DFT results

Fe5Ga in C2/m, In substituting for Ga, 1 in 4 by N12 => DOS near E_F (about ±0.4 eV) 0.890 states/eV per atom, spin polarisation in the vicinity of the Fermi level -31.29 %, net spin magnetization integrated over the cell 45.68 Bohr magnetons, largest local spin magnetic moment μ_spin 2.435 Bohr magnetons
hexagonal RuWHfC in P-6m2, no. 187, neutral missing tungsten atom (VW), 32-atom simulation cell by r2SCAN meta-GGA => DOS near E_F (about ±0.4 eV) 0.552 states/eV per atom
trigonal FeSrO₆I in P312, no. 149, (11-20) face, 7.8 Å thick film by HSE06 hybrid DFT (remark: not the ground state) => calculated electronic band gap 1.58 eV
orthorhombic Pt₂YGe in Pnma, no. 62 by r2SCAN meta-GGA => calculated electronic band gap 0.00 eV
monoclinic Ga₂InScN₄ in C2/m, no. 12, (010) face, 6.3 Å thick film by PET-OMAD-S (machine-learned potential) => surface energy γ 1.72 J m-2
hexagonal Co₃N in P6₃22, no. 182, bromine substituting for nitrogen (BrN), 1 of 6 replaced by PBEsol+DMFT => largest long-lived d-shell local moment in the paramagnetic state 0.600 Bohr magnetons, largest instantaneous d-shell moment m_inst 1.569 Bohr magnetons
tetragonal Mo₂W₃Si₁₀ in I4/mmm, no. 139 by rMGGAC => DOS near E_F (about ±0.4 eV) 0.098 states/eV per atom
triclinic Nb₃Ta₁₀ in P-1, no. 2, (010) face, 16.2 Å thick film by SG4 (remark: doubtful: it includes the strain energy of another functional's geometry) => surface energy γ 2.99 J m-2
monoclinic Sn₃Ta₂S₇Se₃ in Cm, no. 8 by rev-vdW-DF2 => ΔE_f -0.67 eV per atom
tetragonal AuCsH₃ in I4/mmm, no. 139, rubidium substituting for cesium (RbCs), 1 of 6 replaced by PET-OMat-S (machine-learned potential) => ΔE_sub 0.12 eV
hexagonal LuKO₂ in P6₃/mmc, no. 194, (11-20) face, 6.7 Å thick film by MACE-MPA-0 (machine-learned potential) => surface energy γ 0.96 J m-2
tetragonal Ag₃PdHf₂ in P4mm, no. 99 by HSE06 hybrid DFT => DOS near E_F (about ±0.4 eV) 0.304 states/eV per atom
L12 InPt₃, zinc substituting for platinum (ZnPt), 1 of 24 replaced by DFT (PBEsol) => DOS near E_F (about ±0.4 eV) 0.607 states/eV per atom
beta-SeO₂, copper substituting for selenium (CuSe) (site 1 of 2), 1 of 16 replaced by r2SCAN+D3(BJ)-ATM (remark: doubtful: the cell's symmetry or starting geometry may have kept it from a lower structure) => net spin magnetization integrated over the cell 3 Bohr magnetons, largest local spin magnetic moment μ_spin 1.069 Bohr magnetons
monoclinic SrSbS₂I in P2₁/m, no. 11 by HSE06 hybrid DFT => calculated lowest direct bandgap 2.893 eV
Ba2Ni3PdP8 in P-4m2 by r2SCAN meta-GGA (remark: doubtful: the k-mesh, or the interpolation on it, may be too coarse) => DOS near E_F (about ±0.4 eV) 0.335 states/eV per atom